Simulation summary

Compound & Space group & Case & Theory & Remark & Result \\
\hline
removal of one fluorine atom from an isolated AlFI$_{2}$ molecule to leave AlI$_{2}$ & - & - & B2GP-PLYP-D3(BJ)//ωB97X-D3(BJ) & not checked against measurements & D_0 6.38 eV \\
otherwise hydrogen-terminated Si(001) 2x1 surface with rebonded SB-type steps & - & reaction SnCl4(g) → SnCl3* + Cl* (dissociative adsorption) at the two atoms of the upper terrace's last dimer (bare Si and bare Si), surface cell area 4.73 nm² & r²SCAN+rVV10 & a bare dimer is flat rather than buckled in some state & product-state bond length of the newly formed Sn–Si bond 2.57 Å; product-state bond length of the newly formed Cl–Si bond 2.08 Å \\
bixbyite diindium trioxide & - & Hf on the In site, In site with C2 symmetry, charge state +1 & hybrid DFT (HSE06) & - & on-site spring constant k$_{min}$ of hafnium in the most compliant direction 22.9 eV/Å²; intermediate principal value of the onsite force-constant tensor Φ$_{ii}$ of the hafnium atom 24.0 eV/Å²; largest eigenvalue of the on-site force-constant matrix of Hf 24.3 eV/Å² \\
amorphous InGaZnO4 of low density (5.53 g/cm³) & - & O atom (bonded to 2 In and 1 Zn at 2.03 to 2.07 Å), defect-free, quenched sample 4 & r²SCAN with semicore states & such values missed their lab check; a learned potential made the glass & C_Q(¹⁷O) 4.94 MHz \\
SiH$_{3}$N(CH$_{3}$)$_{2}$* → N(CH$_{3}$)$_{2}$* + SiH$_{3}$* on Co/Si-terminated CoSi(100) & - & - & RPBE//rev-vdW-DF2 & it probably has a faster way to split & activation energy (E$_{a}$) relative to the adsorbed reactant state 1.05 eV; transition-state energy referenced to the vapour-phase reactant 0.24 eV \\
SiO$_{2}$ (silicon(IV) oxide) & P3$_{1}$21, trigonal & alpha-quartz form, [2-1-13] tensile test, cell otherwise relaxed & DFT (r2SCAN) & the indices depend on the axes' setting, which may be turned 180° about c from the usual one & minimum eigenvalue of the acoustic tensor at 30% tensile strain 25.9 GPa \\
H-terminated Si$_{0.5}$Ge$_{0.5}$(100)-(2×1) (one H per dimer atom) & - & C atom (in CH3In; bonded to 3 H and In) of reacted InMe3 (split into CH3In (on Ge) and 2 × CH3 (on Si)), adsorbate coverage of 0.82 per nm² & HSE06 ΔSCF on r²SCAN+rVV10 geometries & its lab check passed, but had no case like this; one random arrangement of the alloy; other products may be lower & E$_{B}$(C 1s) (adsorbate-free surface E$_{vac}$ = 0, calibrated to one experimental line) 288.33 eV \\
CH$_{3}$C(CH)CH$_{3}$/Mo(110) & - & - & optB88-vdW//rev-vdW-DF2 & the same calculation in rev-vdW-DF2 missed its lab check & E$_{form}$ using CH$_{4}$ gas and H$_{2}$ gas as references 2.05 eV \\
the gas-phase reaction Ti(N(CH3)2)3Cp → Ti(N(CH3)2)2Cp + N(CH3)2 & - & - & r²SCAN-D4//PBE0-D3(BJ) & not checked against measurements & molar reaction enthalpy at 298 K 270.5 kJ mol⁻¹ \\
amorphous In-Zn oxide (In:Zn = 1:2) & - & O atom (bonded to 2 In and 2 Zn; 3.98 Å from the defect) at interstitial H (charge -1; as H on metal; nearest metals In at 1.9 Å, In at 1.9 Å, In at 3.1 Å, Zn at 3.1 Å and Zn at 3.2 Å) & DFT (r2SCAN) & such values missed their lab check; a learned potential made the glass; usually not the lowest form at this charge & C_Q(¹⁷O) 1.55 MHz; quadrupolar asymmetry parameter η$_{Q}$ 0.68 \\
the aqueous cleavage of the Si-N bond of Si(NH2)(OH)2-N(SiH3)2 (a cluster model of silicon nitride) by HF & - & 3 further explicit waters, etchant at 1 mol/L, associative path & r²SCAN-D4/SMD//B3LYP-D4 & this method missed its lab check & reactant-complex free energy at 25 °C, referenced to the free reactants -10.3 kJ mol⁻¹; first transition-state free energy referenced to the reactants at infinite separation (silicon–fluorine bond formation, 25 °C) 17.3 kJ mol⁻¹; G$_{rel}$ of the 1st intermediate (adduct, T = 25 °C, referenced to separated reactants) -35.2 kJ mol⁻¹; ΔG of the second intermediate vs. separated reactants (adduct, 25 °C) 25.7 kJ mol⁻¹; Gibbs free energy of the third intermediate (adduct) relative to the separated reactants at 25 °C 12.5 kJ mol⁻¹; G(TS4) − G(separated reactants) for Si-N cleavage at 25 °C 14.2 kJ mol⁻¹ \\
gas-phase dissociative electron attachment e⁻ + MeN=CH2 → CH2NCH2 + H⁻ & - & parent molecule: N-methylmethanimine & r²SCAN-D4//ωB97X-D3(BJ) & not checked against measurements & thermochemical threshold E$_{th}$(0 K) 2.76 eV \\
HI* dissociation to H* and I* on the Al-terminated θ-CuAl$_{2}$(001) surface & - & - & harmonic transition-state theory on r²SCAN+rVV10//rev-vdW-DF2 & the same calculation in rev-vdW-DF2 missed its lab check on barriers & log10(k$_{f}$/s⁻¹) at 200 °C 12.7; log10(k$_{f}$/s⁻¹) at 300 °C 12.6; log10(k$_{f}$/s⁻¹) at 400 °C 12.6; log10(k$_{rev}$/s⁻¹) at 300 °C, per site at unit coverages -1.3; log10 of the fraction of gas-phase collisions with the surface that lead to reaction at 300 °C -0.1 \\
c-boron monophosphide & - & As on the B site, q = +1, S = 1/2, n$_{def}$ = 1 × 10²⁰ cm⁻³, no scattering by free electrons or holes & PBEsol (partly with r²SCAN force constants) + T-matrix and Boltzmann transport & the same calculation in r2SCAN missed its lab check on dopants that give free carriers; leaves out scattering by the defect's spin or reorientation; from a small supercell, whose images affect the defect strongly & κ$_{L}$ reduction at 300 K 69 %; additional thermal resistivity at 300 K 4.5 m K/kW \\
InGaZnO$_{4}$:Sn (R3m, 25% substitution on the In site, [Sn] = 3.1×10²¹ cm⁻³) & - & crystal with separate Ga and Zn layers, neutral dopants in a periodic supercell, undoped r2SCAN lattice parameters, without SOC & TASK on r²SCAN geometries & the same calculation in HSE06 missed its lab check & optical effective mass of the conduction electrons 0.655 m_0; unscreened plasma frequency 2.54 eV \\
LaAu & Pnma & r2SCAN structure, axes b < c < a & PBEsol + Boltzmann transport with a constant mean free path & the same calculation in r2SCAN missed its lab check & single-band carrier concentration at 295 K from the absolute value of the mean R$_{H}$ 4.02 ×10²² cm⁻³; 295 K Hall mobility per nm of MFP 0.638 cm² V⁻¹ s⁻¹ \\
interstitial hydrogen in amorphous indium gallium zinc oxide (In:Ga:Zn = 2:2:1) & - & - & HSE06 (relaxed in HSE06) & a learned potential made the glass; not checked against measurements; leaves out levels buried in the valence band; some of its traps are shallow in r2SCAN, and may ionise in a larger cell & standard deviation over sites of the filled Kohn-Sham defect level (charge -1, as a hydroxyl beside two trapped electrons) 0.28 eV \\
a regular O atom near the interface of amorphous HfO2 on amorphous In2O3 & - & 3.2 Å into the amorphous HfO2 from interface 1, total charge +1, reaction: O-H → H on another O, sought towards the channel's middle & DFT (r2SCAN) & one path at one site in one model; not checked against measurements & barrier for the forward reaction 0.45 eV; E$_{a}$,rev 0.88 eV; energy difference between final and initial states, E$_{f}$ − E$_{i}$ -0.43 eV \\
ordered Hf$_{0.5}$Zr$_{0.5}$O$_{2}$ & Pc, monoclinic & Al on the Hf site, polar orthorhombic phase, Hf and Zr in alternate (001) planes, charge +1, spin 1, about C1 symmetry, nucleus: O with 1 Al at 1.88 Å and 2 Zr at 2.06 to 2.22 Å, 2.61 Å from the atom with the most spin & hybrid DFT (HSE06) & a lower, rearranged state exists & isotropic ¹⁷O hyperfine constant A$_{iso}$ -5.59 MHz; anisotropic ¹⁷O hyperfine coupling constant b (A∥ = a + 2b) -4.69 MHz; spin density integrated over the atom's Voronoi cell 0.058 electrons; l = 0 projected spin population in the atom's PAW sphere 0.002 electrons; p-projected spin magnetization within the atom's PAW sphere 0.052 electrons \\
vacuum-separated ZrO$_{2}$ (110) slab containing 6 cation planes and constructed from the tetragonal structure (space group P42/nmc) & - & Miller indices referred to a 3.6 × 3.6 × 5.2 Å cell, 1×2 surface cell, clean surfaces, symmetry-constrained & LDA on r²SCAN+rVV10 geometries & not checked against measurements; keeps its phase only while its symmetry is held & surface energy (mean of both faces) 2.0 J/m2; energy with respect to the bulk monoclinic (P21/c) phase 594.9 meV per cation; absolute electrostatic potential energy difference between the vacuum regions on either side of the slab 0.00 eV \\
acac* + H$_{2}$O* → Hacac* + OH* on Rh(111) & - & Hacac: acetylacetone (enol), acac: acetylacetonate & harmonic transition-state theory on r²SCAN+rVV10//rev-vdW-DF2 & the same calculation in rev-vdW-DF2 missed its lab check on barriers; the saddle is mainly another motion than the bond's breaking; the slab's lower magnetic state isn't used & log10 of the forward rate constant in site⁻¹ s⁻¹ at 200 °C and unit coverages 8.5; log10 of the forward rate constant in site⁻¹ s⁻¹ at 300 °C and unit coverages 8.9; log10 of the forward rate constant in site⁻¹ s⁻¹ at 400 °C and unit coverages 9.1; log10(k$_{rev}$/s⁻¹) at 300 °C, per site at unit coverages 10.6 \\
β-ZrF$_{4}$(-111) slab & - & reaction Zr* + 4 F* + 2 Si(CH3)3(OCH3)(g) → Zr vacancy + ZrF2(OCH3)2(g) + 2 SiF(CH3)3(g) at a top Zr atom (originally bonded to 6 F), surface unit cell of 1.80 nm² & RPBE//r²SCAN+rVV10 & r2SCAN+rVV10 missed its lab check on which materials etch & overall reaction energy per atom removed 0.22 eV \\
gaseous RuCl2Br2⁺ & - & doublet, cation of: dibromodichlororuthenium & ωB97M-V//ωB97X-D3(BJ) & - & quartet-state electronic energy with respect to the doublet state 0.30 eV \\
cerium-doped tetragonal-phase HfO$_{2}$ (P42/nmc), doping level 37.5% of cation sites & - & zero pressure, one Hf$_{20}$Ce$_{12}$O$_{64}$ SQS & hybrid DFT (HSE06) & not checked against measurements; the tetragonal cell is distorted, and is tetragonal only on average & calculated energy gap (counting any defect levels) 3.9 eV \\